Simulation summary

Sr2SiF8 in C2/m, +2% uniaxial strain along [001]; DFT (r2SCAN); volume: 14.3 Å³/atom